DFT results

clean W(110), reaction triazole → C2H2N3* + H* (by N-H scission; triazole = 1,2,4-triazole), 1.13 nm² cell / optB88-vdW//r2SCAN+rVV10 (remark: r2SCAN+rVV10 missed its lab check on barriers) / reaction barrier from the adsorbed state: 1.20 eV / transition-state energy relative to the separated reactants: -0.84 eV
α-cristobalite SiO2(101) with 4.9 single silanols per nm², reaction O-SiMe2(NMe2)* + NH2 → O-SiMe(NMe2)(CH2)* + NH3 (hydrogen abstraction by a radical; following O-H* + SiMe2(NMe2)2 → O-SiMe2(NMe2)* + HNMe2; the grafted Si is bonded to one O of the surface), 1.63 nm² cell / ωB97M-V//r2SCAN+rVV10 with a CCSD(T) cluster correction (remark: not checked against measurements; depends on whether the radical takes a hydrogen bond) / energy barrier measured from the adsorbed state: 0.62 eV / transition-state energy relative to the separated reactants: 0.41 eV / reverse barrier from the adsorbed products: 0.81 eV
SiMe3(NHSiMe3) adsorbed on a free sheet of graphene, coverage 0.77 per nm², intact / rev-vdW-DF2//r2SCAN+rVV10 (remark: not checked against measurements) / Ead (negative values indicate attraction to the surface): -0.52 eV
amorphous InGaZnO4 generated with a cooling rate of 3 K/ps, O atom (bonded to 1 Ga and 2 Zn; 3.45 Å from the defect) at an O vacancy holding two H (charge +2; as one H on metal and a hydroxyl; the missing O was bonded to 1 In, 1 Ga and 1 Zn; nearest metals In at 2.0 Å, Ga at 2.0 Å, Zn at 2.5 Å, Zn at 2.9 Å and Ga at 2.9 Å) / r2SCAN (remark: not checked against measurements; a learned potential made the glass; without the cell's charged background, about 0.2 eV higher per unit of positive charge; with the core hole its sign may differ) / initial-state oxygen 1s core-electron binding energy minus its mean value in the film without defects: -0.10 eV / change in the atom's initial-state O 1s binding energy on introducing the defect: -0.10 eV
monoclinic HfO2 (space group P2_1/c), S-Sr pair (SO–SrHf), charge +4, at a 3-fold site of O, C1 symmetry / r2SCAN / average S–O bond length over 3 bonds to the defect S: 1.552 Å / net integrated spin magnetization: 0 Bohr magnetons
amorphous In-Zn-O with In:Zn = 1:1, O atom (bonded to 1 In and 2 Zn; 3.82 Å from the defect) at an O vacancy holding two H (charge +2; as one H on metal and a hydroxyl; the missing O was bonded to 4 In; nearest metals In at 1.9 Å, In at 2.2 Å, In at 2.3 Å, In at 2.3 Å and Zn at 3.5 Å) / HSE06 on r2SCAN geometries (remark: such values missed their lab check; a learned potential made the glass) / NQCC C_Q for ¹⁷O: 3.28 MHz
clean (110) surface of RuAl, Al atom (bonded to C and 2 Cl, and to 2 Ru and Al of the surface) of intact adsorbed AlMeCl2, coverage 1.00 per nm² / r2SCAN ΔSCF on r2SCAN+rVV10 geometries (remark: its lab check passed, but had no case like this; its calibration, in a metal, may not carry over; at best metastable, as a reacted form is lower) / Al 2p3/2 core-level binding energy (CLBE, Fermi-level reference, aligned to one measured peak): 73.22 eV
amorphous In-Ga-Zn-O (In:Ga:Zn = 3:1:1), O atom (neighbours Ga at 1.85 Å (which has 3 O), In at 2.26 Å (6 O), In at 2.35 Å (6 O), In at 2.51 Å (7 O); 3.23 Å from the defect) at an O vacancy (charge +1; the missing O was bonded to 3 In and 1 Ga; nearest metals In at 1.9 Å, Ga at 2.0 Å, In at 2.7 Å, In at 2.7 Å and In at 3.6 Å) / r2SCAN (remark: a learned potential made the glass; this form is never the stable one in HSE06) / s-projected atomic spin population (PAW sphere): 0.003 electrons / np↑ − np↓ within the atomic PAW sphere: 0.041 electrons
single-atom Cu on a suspended graphene sheet with a 4N-substituted divacancy rim, where it lands / r2SCAN+rVV10 / QB(Cu): 1.06 e / Hirshfeld-partitioned spin magnetization on Cu: 0.59 Bohr magnetons / total spin moment of the cell: 1 Bohr magnetons / minimum Cu–N separation: 1.91 Å
thermal ALD of MoSi2 on Si-terminated tetragonal MoSi2(112) using MoOCl4 and then SiH3CH3, doses: 10 Pa for 2 s then 100 Pa for 10 s, with 5 s purges / a mean-field microkinetic model on r2SCAN+rVV10//rev-vdW-DF2 (worse than guessing on published processes) (remark: this model missed its lab check; some by-products' volatility is assumed; saturation is unsure, as dense layers rebuild the surface; no growth of MoSi2, with solid SiO2 favoured; that may be false, as this functional puts deposition too far uphill) / net Mo deposition per ALD cycle at 400 °C: 0.00 atoms/nm² / net Si deposition per ALD cycle at 400 °C: 0.00 atoms/nm²
aqueous oxidation of the Si-H bond of Si(OSiH3)3-H (a cluster model of silicon's native oxide) by H2O2 with HCl, 3 further explicit waters, etchant at 1 mol/L, its parts already together, multistep oxidation / ωB97M-V/SMD//B3LYP-D4 (remark: this method missed its lab check) / largest free energy barrier at 25 °C measured from the reactants or any preceding minimum: 126.8 kJ/mol / common logarithm of the transition-state theory (TST) rate per bond per second with 1 molar pre-associated etchant at 25 °C: -9.4
an O vacancy near the interface of orthorhombic Hf0.5Zr0.5O2(100) on amorphous Al2O3, 0.0 Å into the amorphous Al2O3 from interface 1, total charge 0, reaction: among the atoms of the O vacancy + H2, a step that breaks Al-H and Al-H and forms Zr-H and Hf-H / HSE06 (remark: one path at one site in one model; a more direct path may be much lower; a higher saddle may be missing; more than one step, with one saddle converged; not checked against measurements) / Ea (forward): 1.08 eV